Computed values

Compound, Space group, System, Theory, Remark, Result
h-RuZrAs, -, (10-11) slab, r²SCAN, -, surface energy 1.70 J/m^2
Hg2CdTe2S, Cmc21, interstitial Cl, a hydrogen-like model (on r2SCAN+rVV10's band mass), a hydrogen-like estimate, HSE06 donor ionization energy 0.00 eV; deepest defect level from the nearest band edge (HSE06) 0.00 eV